ωB97M-V/C-PCM//B3LYP-D4 gives H3O⁺-mediated Si–C bond hydrolysis in SiF3–CH3 (low-k SiCOH cluster model) in aqueous solution (no further explicit waters, etchant at 1 mol/L, direct path with no adduct) (remark: this method missed its lab check; with so few waters the separated reactants lie too high, so the etchant seems too reactive) a ΔG(separated reactants → reactant complex) at 25 °C of 24.6 kJ mol⁻¹, a Gibbs energy of the transition state relative to the separated reactants (Si-O forms, Si-C breaks and H transfer, 25 °C) of 178.9 kJ/mol and a ΔG of the product complex vs. separated reactants (25 °C) of 33.3 kJ mol⁻¹.
ωB97M-V/SMD//B3LYP-D4 predicts that Si–O bond scission in SiF3-OSi(OH)2F, a molecular model of SiO2, via acidic hydrolysis with H3O⁺ in water (with 3 extra explicit water molecules and 1 M etchant, via an associative route) (remark: this method missed its lab check; probably too high, as the hydronium must stay beside the bond) has a ΔG(separated reactants → reactant complex) at 25 °C of 31.5 kJ mol⁻¹, a G(TS1) − G(separated reactants) for Si–O bond formation with H transfer at 25 °C of 55.2 kJ mol⁻¹, a ΔG(INT1, adduct) at 25 °C relative to separated reactants of 39.2 kJ mol⁻¹, a Gibbs energy ΔG at 25 °C of transition state 2 (2 hydrogen transfers) referenced to infinitely separated reactants of 60.3 kJ mol⁻¹, a ΔG(separated reactants → adduct Int2) at 25 °C of 55.0 kJ mol⁻¹ and a relative free energy ΔG of the adduct INT3 at 25 °C with the separated reactants as reference of 63.8 kJ mol⁻¹.
DLPNO-CCSD(T)/CBS//B3LYP-D4 plus ωB97M-V/SMD solvation predicts that the splitting of the silicon model compound Si(SiH3)2(OH)-SiH3 at the Si-Si bond by HF in water (1 further explicit water, etchant at 1 mol/L, associative path) (remark: this method missed its lab check) has a ΔG(separated reactants → reactant complex) at 25 °C of 20.1 kJ mol⁻¹, a G(TS1) − G(separated reactants) for Si–F bond formation with H transfer at 25 °C of 109.3 kJ mol⁻¹, a ΔG(INT1, adduct) at 25 °C relative to separated reactants of 72.6 kJ mol⁻¹, a G_rel of intermediate 2 after bond scission and attachment of a new group to the center (25 °C, reference: separated reactants) of 144.8 kJ mol⁻¹, a G(TS3, H transfer) − G(isolated reactants) at 25 °C of 151.2 kJ mol⁻¹ and a ΔG of the product complex vs. separated reactants (25 °C) of -83.4 kJ mol⁻¹.
ωB97M-V/C-PCM//B3LYP-D4 gives the aqueous cleavage of the Si-Si bond of Si(OH)3-SiH2OH (a cluster model of silicon) by HF2⁻ (3 further explicit waters, etchant at 1 mol/L, associative path) (remark: this method missed its lab check) a ΔG(separated reactants → reactant complex) at 25 °C of 2.3 kJ mol⁻¹, a G(TS1) − G(separated reactants) for Si–F bond formation with H transfer at 25 °C of 37.7 kJ mol⁻¹, a ΔG(INT1, adduct) at 25 °C relative to separated reactants of 23.6 kJ mol⁻¹, a free energy of the second transition state (Si–Si bond breaking) with respect to the isolated reactants at 25 °C of 56.5 kJ mol⁻¹, a G_rel of intermediate 2 after bond scission and attachment of a new group to the center (25 °C, reference: separated reactants) of 28.8 kJ mol⁻¹ and a Gibbs energy ΔG of transition state 3 (involving 2 hydrogen transfers) at 25 °C referenced to the reactants at infinite separation of 38.5 kJ mol⁻¹.
PBE0-D3(BJ)/SMD//B3LYP-D4 predicts that the aqueous cleavage of the Ge-H bond of Ge(SiH3)2(OH)-H (a cluster model of SiGe) by OH⁻ (3 further explicit waters, etchant at 1 mol/L, associative path) (remark: this method missed its lab check) has a ΔG(separated reactants → reactant complex) at 25 °C of 7.0 kJ mol⁻¹, a G(TS1) − G(separated reactants) for Ge–O bond formation with H transfer at 25 °C of 36.1 kJ mol⁻¹, a ΔG(INT1, adduct) at 25 °C relative to separated reactants of 36.3 kJ mol⁻¹, a G_rel of intermediate 2 after bond scission and attachment of a new group to the center (25 °C, reference: separated reactants) of 88.9 kJ mol⁻¹, a G(TS3, H transfer) − G(isolated reactants) at 25 °C of 87.4 kJ mol⁻¹ and a ΔG of the product complex vs. separated reactants (25 °C) of 9.8 kJ mol⁻¹.
ωB97M-V/C-PCM//B3LYP-D4 predicts that the cleavage of the Ge–O bond by HCl in water for the GeF3-OGe(OH)3 cluster model of GeO2 (microsolvated by 3 additional H2O, c(preassociated etchant) = 1 mol/L, associative path) (remark: this method missed its lab check) has a ΔG(separated reactants → reactant complex) at 25 °C of 13.4 kJ mol⁻¹, a ΔG(INT1, adduct) at 25 °C relative to separated reactants of 2.2 kJ mol⁻¹, a G_rel(TS2) at 25 °C (Ge–Cl bond making, isolated reactants = 0) of -2.4 kJ mol⁻¹, a ΔG(separated reactants → adduct Int2) at 25 °C of -30.4 kJ mol⁻¹, a relative free energy ΔG of the adduct INT3 at 25 °C with the separated reactants as reference of -40.7 kJ mol⁻¹ and a Gibbs free energy of the fourth transition state (H transfer) relative to the separated reactants at 25 °C of -20.0 kJ mol⁻¹.
r²SCAN-D4/SMD//B3LYP-D4 gives the aqueous oxidation of the Si-C bond of Si(OSiH3)3-CH3 (a cluster model of a low-k organosilicate) by HO2⁻ (3 extra explicit H2O, [etchant] = 1 M, multistep oxidation pathway) (remark: this method missed its lab check) a ΔG(separated reactants → reactant complex) at 25 °C of 26.0 kJ mol⁻¹, a free energy of the Si–O bond-forming transition state TS1 relative to the isolated reactants at 25 °C of 45.9 kJ mol⁻¹, a relative Gibbs energy of the intermediate adduct (25 °C, separated reactants taken as zero) of 20.9 kJ mol⁻¹, a Gibbs energy of the second transition state relative to the separated reactants (C-O forms, Si-C breaks and O-O breaks, 25 °C) of 60.0 kJ/mol and a ΔG of the product complex vs. separated reactants (25 °C) of -334.3 kJ mol⁻¹.
PBE0-D3(BJ)/SMD//B3LYP-D4 predicts that Si–N bond scission by aqueous HF in the presence of H3O⁺ for the SiH(NH2)2–NHSiH3 cluster model of H-rich SiN_x or polysilazane (microsolvated by 3 additional H2O, c(preassociated etchant) = 1 mol/L, associative path) (remark: this method missed its lab check) has a ΔG(separated reactants → reactant complex) at 25 °C of -31.5 kJ mol⁻¹, a G_rel of the 1st TS (Si–F formation with 4-fold H transfer, 25 °C, separated reactants as reference) of -16.7 kJ mol⁻¹, a ΔG(INT1, adduct) at 25 °C relative to separated reactants of -101.9 kJ mol⁻¹, a G_rel(TS2) at 25 °C (Si–O bond making, isolated reactants = 0) of -79.3 kJ mol⁻¹, a ΔG(separated reactants → adduct Int2) at 25 °C of -96.6 kJ mol⁻¹ and a Gibbs energy ΔG of transition state 3 (involving 3 hydrogen transfers) at 25 °C referenced to the reactants at infinite separation of -81.5 kJ mol⁻¹.
r²SCAN-D4/SMD//B3LYP-D4 predicts that SiH(OH)-Si bond cleavage on model Si(100) (edge of a Si10 cage, H caps, etchant: F⁻, solvent: water) (with 3 extra explicit water molecules and 1 M etchant, via an associative route) (remark: this method missed its lab check) has a ΔG(separated reactants → reactant complex) at 25 °C of 10.6 kJ mol⁻¹, a free energy of the Si–F bond-forming transition state TS1 relative to the isolated reactants at 25 °C of 45.4 kJ mol⁻¹, a ΔG(INT1, adduct) at 25 °C relative to separated reactants of 24.6 kJ mol⁻¹, a G_rel of intermediate 2 after bond scission and attachment of a new group to the center (25 °C, reference: separated reactants) of 29.3 kJ mol⁻¹, a G(TS3, H transfer) − G(isolated reactants) at 25 °C of 27.8 kJ mol⁻¹ and a ΔG of the product complex vs. separated reactants (25 °C) of -39.0 kJ mol⁻¹.
r²SCAN-D4/SMD//B3LYP-D4 predicts that aqueous-phase Ge–H bond breaking by the HF2⁻ ion in GeH(GeH3)2-H (a molecular model of germanium) (1 M etchant, +2 explicit H2O, direct reaction, no adduct formed) (remark: this method missed its lab check) has a ΔG(separated reactants → reactant complex) at 25 °C of 28.6 kJ mol⁻¹, a free energy change at 25 °C from the separate reactants to the transition state for Ge-F bond making, Ge-H bond breaking and H transfer of 122.0 kJ mol⁻¹ and a ΔG of the product complex vs. separated reactants (25 °C) of 20.5 kJ mol⁻¹.
LC-ωPBE-D3(BJ)/SMD//B3LYP-D4 gives the aqueous cleavage of the Si-Si bond of SiH2(SiH3)-SiH3 (a cluster model of silicon) by H3PO4 (3 further explicit waters, etchant at 1 mol/L, direct path with no adduct) (remark: this method missed its lab check) a ΔG(separated reactants → reactant complex) at 25 °C of 29.1 kJ mol⁻¹, a Gibbs free energy of the transition state (Si–O formation, Si–Si cleavage and 2 H transfers) relative to the separated reactants at 25 °C of 142.8 kJ mol⁻¹ and a ΔG of the product complex vs. separated reactants (25 °C) of -32.5 kJ mol⁻¹.
ωB97M-V/SMD//B3LYP-D4 gives the aqueous cleavage of the Ti-O bond of TiF3-OTi(OH)3 (a cluster model of TiO2) by HCl (3 further explicit waters, etchant at 1 mol/L, its parts already together, a path on which the metal first binds the new group) (remark: this method missed its lab check; includes the metal's uptake of water; the metal may hold too few waters; forms with a further bridge, which can be much lower, were left out) a ΔG(separated reactants → reactant complex) at 25 °C of -20.3 kJ mol⁻¹, a free energy of the Ti–Cl bond-forming transition state TS1 relative to the isolated reactants at 25 °C of -10.4 kJ mol⁻¹, a free energy of intermediate 1 (bond not yet cleaved, new ligand other than water bound to the metal) at 25 °C with respect to the separated reactants of -34.3 kJ mol⁻¹, a Gibbs energy ΔG of transition state 2 (transfer of hydrogen) relative to the infinitely separated reactants at 25 °C of -9.3 kJ mol⁻¹, a second-intermediate free energy referenced to the free reactants (bond not yet broken, entering group other than water bonded to the metal, 25 °C) of -22.8 kJ mol⁻¹ and a ΔG(TS3, Ti–O cleavage) vs. separated reactants at 25 °C of 23.1 kJ mol⁻¹.
LC-ωPBE-D3(BJ)/SMD//B3LYP-D4 gives the cleavage of the Hf–O bond by HCl in water for the Hf(OH)2F-OHf(OH)3 cluster model of HfO2 (pathway with the new ligand coordinating to the metal first, 3 additional explicit waters, preformed etchant complex at 1 mol/L) (remark: this method missed its lab check; includes the metal's uptake of water; the metal may hold too few waters; forms with a further bridge, which can be much lower, were left out) a ΔG(separated reactants → reactant complex) at 25 °C of -120.6 kJ mol⁻¹, a free energy of the Hf–Cl bond-forming transition state TS1 relative to the isolated reactants at 25 °C of -105.8 kJ mol⁻¹, a Gibbs free energy of the intermediate (bond intact, new non-water ligand on the metal) relative to the separated reactants at 25 °C of -152.8 kJ mol⁻¹, a Gibbs free energy of TS2 (Hf–O bond cleavage) relative to the separated reactants at 25 °C of -96.3 kJ mol⁻¹ and a ΔG of the product complex vs. separated reactants (25 °C) of -105.6 kJ mol⁻¹.
r²SCAN-D4/SMD//B3LYP-D4 predicts that the Si–N bond-breaking reaction of Si(NH2)3-N(SiH3)2 (a cluster representing silicon nitride) with F⁻ and NH4⁺ in water (microsolvated by 3 additional H2O, c(preassociated etchant) = 1 mol/L, associative path) (remark: this method missed its lab check) has a ΔG(separated reactants → reactant complex) at 25 °C of 15.5 kJ mol⁻¹, a G(TS1) − G(separated reactants) for Si–O bond formation with H transfer at 25 °C of 54.2 kJ mol⁻¹, a ΔG(INT1, adduct) at 25 °C relative to separated reactants of -1.3 kJ mol⁻¹, a Gibbs energy ΔG of transition state 2 (transfer of hydrogen) relative to the infinitely separated reactants at 25 °C of 3.1 kJ mol⁻¹, a ΔG(separated reactants → adduct Int2) at 25 °C of -22.8 kJ mol⁻¹ and a ΔG(TS3, Si–F formation) vs. separated reactants at 25 °C of 20.3 kJ mol⁻¹.
LC-ωPBE-D3(BJ)/SMD//B3LYP-D4 predicts that ethylenediamine-assisted hydrolysis of the Si–O bond in Si(OSiH3)2F-OSiH3 (SiO2 cluster model) in aqueous solution (with 3 extra explicit water molecules and 1 M etchant, via an associative route) (remark: this method missed its lab check) has a ΔG(separated reactants → reactant complex) at 25 °C of 34.7 kJ mol⁻¹, a G(TS1) − G(separated reactants) for Si–O bond formation with H transfer at 25 °C of 42.6 kJ mol⁻¹, a ΔG(INT1, adduct) at 25 °C relative to separated reactants of -9.5 kJ mol⁻¹, a ΔG(separated reactants → adduct Int2) at 25 °C of 12.2 kJ mol⁻¹, a ΔG(TS3, Si–O cleavage) vs. separated reactants at 25 °C of 29.2 kJ mol⁻¹ and a ΔG of the product complex vs. separated reactants (25 °C) of -0.3 kJ mol⁻¹.
r²SCAN-D4/SMD//B3LYP-D4 predicts that the cleavage of the Si-O bond in the hydrogen silsesquioxane model cluster SiH2(OH)-OSiH3 by aqueous HF2⁻ (with 3 extra explicit water molecules and 1 M etchant, via an associative route) (remark: this method missed its lab check) has a ΔG(separated reactants → reactant complex) at 25 °C of 16.5 kJ mol⁻¹, a free energy of the Si–F bond-forming transition state TS1 relative to the isolated reactants at 25 °C of 40.1 kJ mol⁻¹, a relative Gibbs energy of the intermediate adduct (25 °C, separated reactants taken as zero) of 24.4 kJ mol⁻¹ and a ΔG of the product complex vs. separated reactants (25 °C) of 1.8 kJ mol⁻¹.
ωB97M-V/SMD//B3LYP-D4 predicts that the aqueous cleavage of the In-O bond of In(OH)2(H2O)-OIn(OH)2(H2O) (a cluster model of In2O3) by acid hydrolysis with H3O⁺ (3 further explicit waters, etchant at 1 mol/L, hydrolysis) (remark: this method missed its lab check; includes the metal's uptake of water; the metal may hold too few waters; forms with a further bridge, which can be much lower, were left out) has a ΔG(separated reactants → reactant complex) at 25 °C of -80.3 kJ mol⁻¹, a ΔG(separated reactants → TS) at 25 °C for In–O rupture of -28.4 kJ mol⁻¹ and a ΔG of the product complex vs. separated reactants (25 °C) of -46.8 kJ mol⁻¹.
LC-ωPBE-D3(BJ)/SMD//B3LYP-D4 gives the aqueous cleavage of the Si-C bond of Si(OH)3-CH2OH (a cluster model of a low-k film, as made or after a plasma) by HF2⁻ (with 3 extra explicit water molecules and 1 M etchant, via an associative route) (remark: this method missed its lab check) a ΔG(separated reactants → reactant complex) at 25 °C of 23.2 kJ mol⁻¹, a free energy of the Si–F bond-forming transition state TS1 relative to the isolated reactants at 25 °C of 52.6 kJ mol⁻¹, a relative Gibbs energy of the intermediate adduct (25 °C, separated reactants taken as zero) of 28.6 kJ mol⁻¹, a free energy of the second transition state (Si–C bond breaking and hydrogen transfer) relative to the isolated reactants at 25 °C of 146.1 kJ mol⁻¹ and a ΔG of the product complex vs. separated reactants (25 °C) of -101.8 kJ mol⁻¹.
PBE0-D3(BJ)/SMD//B3LYP-D4 predicts that the Ga–N bond-breaking reaction of the GaN model cluster Ga(OH)2(H2O)-NHGa(OH)2(H2O) with HO2⁻ (O–O bond retained) in water (3 additional explicit water molecules, 1 M etchant, pathway in which the metal first binds the incoming group) (remark: this method missed its lab check; includes the metal's uptake of water; the metal may hold too few waters; forms with a further bridge, which can be much lower, were left out) has a ΔG(separated reactants → reactant complex) at 25 °C of -56.6 kJ mol⁻¹, a G(TS1) − G(separated reactants) for Ga–O bond formation with H transfer at 25 °C of -13.7 kJ mol⁻¹, a Gibbs free energy of the intermediate (bond intact, new non-water ligand on the metal) relative to the separated reactants at 25 °C of -48.0 kJ mol⁻¹, a Gibbs free energy of TS2 (Ga–N bond cleavage) relative to the separated reactants at 25 °C of 20.8 kJ mol⁻¹ and a ΔG of the product complex vs. separated reactants (25 °C) of -57.2 kJ mol⁻¹.
LC-ωPBE-D3(BJ)/SMD//B3LYP-D4 predicts that the aqueous cleavage of the Si-N bond of SiF3-N(SiH3)2 (a cluster model of silicon nitride) by water (helped by HF) (3 further explicit waters, etchant at 1 mol/L, associative path) (remark: this method missed its lab check) has a ΔG(separated reactants → reactant complex) at 25 °C of 34.1 kJ mol⁻¹, a G(TS1) − G(separated reactants) for Si–F bond formation with H transfer at 25 °C of 37.1 kJ mol⁻¹, a ΔG(INT1, adduct) at 25 °C relative to separated reactants of -4.0 kJ mol⁻¹, a Gibbs energy ΔG of transition state 2 (transfer of hydrogen) relative to the infinitely separated reactants at 25 °C of 21.0 kJ mol⁻¹, a ΔG(separated reactants → adduct Int2) at 25 °C of 10.1 kJ mol⁻¹ and a ΔG(TS3, Si–O formation) vs. separated reactants at 25 °C of 19.3 kJ mol⁻¹.
PBE0-D3(BJ)/SMD//B3LYP-D4 gives the aqueous oxidation of the Si-Si bond of SiH3-SiH3 (a cluster model of silicon) by H2O2 with F⁻ (3 further explicit waters, etchant at 1 mol/L, its parts already together, multistep oxidation) (remark: this method missed its lab check) a ΔG(separated reactants → reactant complex) at 25 °C of 24.1 kJ mol⁻¹, a G_rel of the 1st TS (Si–O formation with 2-fold H transfer, 25 °C, separated reactants as reference) of 66.9 kJ mol⁻¹, a relative Gibbs energy of the intermediate adduct (25 °C, separated reactants taken as zero) of 66.3 kJ mol⁻¹, a free energy of the second transition state (Si–O bond forming, Si–Si and O–O bonds breaking, hydrogen transfer) with respect to the isolated reactants at 25 °C of 90.2 kJ mol⁻¹ and a ΔG of the product complex vs. separated reactants (25 °C) of -460.9 kJ mol⁻¹.
LC-ωPBE-D3(BJ)/SMD//B3LYP-D4 predicts that the cleavage of the Si–O bond by HF in water for the Si(OSiH3)2(OH)-OH cluster model of SiO2 (with 3 extra explicit water molecules and 1 M etchant, via an associative route) (remark: this method missed its lab check) has a ΔG(separated reactants → reactant complex) at 25 °C of 17.8 kJ mol⁻¹, a G(TS1) − G(separated reactants) for Si–F bond formation with H transfer at 25 °C of 57.1 kJ mol⁻¹, a ΔG(INT1, adduct) at 25 °C relative to separated reactants of 47.2 kJ mol⁻¹, a Gibbs energy ΔG at 25 °C of transition state 2 (2 hydrogen transfers) referenced to infinitely separated reactants of 55.3 kJ mol⁻¹, a ΔG(separated reactants → adduct Int2) at 25 °C of 26.5 kJ mol⁻¹ and a ΔG(TS3, Si–O cleavage) vs. separated reactants at 25 °C of 40.8 kJ mol⁻¹.
LC-ωPBE-D3(BJ)/SMD//B3LYP-D4 predicts that the aqueous oxidation of the Si-H bond of Si(SiH3)3-H (a cluster model of silicon) by HOCl (3 further explicit waters, etchant at 1 mol/L, one-step oxidation) (remark: this method missed its lab check) has a ΔG(separated reactants → reactant complex) at 25 °C of 28.4 kJ mol⁻¹, a Gibbs energy of the transition state relative to the separated reactants (Si-O forms, H-O forms, Si-H breaks, O-Cl breaks and 2 H transfers, 25 °C) of 170.2 kJ/mol and a ΔG of the product complex vs. separated reactants (25 °C) of -316.5 kJ mol⁻¹.
PBE0-D3(BJ)/SMD//B3LYP-D4 gives the Si-N cleavage reaction in the SiN_x wet etch by aqueous HCl (model cluster Si(OH)3-NHSiH3) (microsolvated by 3 additional H2O, c(preassociated etchant) = 1 mol/L, associative path) (remark: this method missed its lab check) a ΔG(separated reactants → reactant complex) at 25 °C of -6.6 kJ mol⁻¹, a free energy of the Si–Cl bond-forming transition state TS1 relative to the isolated reactants at 25 °C of 33.9 kJ mol⁻¹, a relative Gibbs energy of the intermediate adduct (25 °C, separated reactants taken as zero) of 26.9 kJ mol⁻¹, a Gibbs free energy of TS2 (Si–N bond cleavage) relative to the separated reactants at 25 °C of 49.8 kJ mol⁻¹ and a ΔG of the product complex vs. separated reactants (25 °C) of 6.2 kJ mol⁻¹.